Calculated properties

free-standing ZrO2 slab (parent phase: tetragonal P42/nmc, orientation: (100), cation layers: 8), indexed on a 3.6 × 3.6 × 5.2 Å cell, with 2 H2O taken up on each face per 37 Å² cell / one-shot HSE06 on r²SCAN+rVV10 orbitals and geometries (remark: not checked against measurements; sensitive to the arrangement of H; the k-mesh can miss a band edge) / electron affinity from the bulk CBM, averaged over both surfaces: 0.56 eV
free-standing (-101) slab of monoclinic (P21/c) HfO2 with 8 cation layers, with 3 H2O taken up on each face per 35 Å² cell / r²SCAN+rVV10 (remark: not checked against measurements; sensitive to the arrangement of H; the k-mesh can miss a band edge) / depth of the bulk conduction band minimum below the higher of the two surface vacuum levels: 1.83 eV / bulk-referenced electron affinity (lower-vacuum-level side): 1.76 eV
free-standing Hf0.5Zr0.5O2 slab (parent phase: antipolar orthorhombic Pbca, orientation: (100), cation layers: 6), indexed on a 10.0 × 5.2 × 5.1 Å cell, Hf and Zr in alternate planes, with 3 H2O taken up on each face per 27 Å² cell / r²SCAN+rVV10 (remark: not checked against measurements; some molecules are loosely bound and turn easily; sensitive to the arrangement of H; the k-mesh can miss a band edge) / depth of the bulk conduction band minimum below the higher of the two surface vacuum levels: 3.39 eV / bulk-referenced electron affinity (lower-vacuum-level side): 2.01 eV
anatase TiO2 (001) (bulk I41/amd, free-standing slab, 3 cation layers), bare / one-shot HSE06 on r²SCAN+rVV10 orbitals and geometries (remark: not checked against measurements; one-shot gaps come out too wide in this compound; the k-mesh can miss a band edge) / electron affinity averaged over both surfaces: 3.42 eV / computed band gap (counting any surface states): 4.10 eV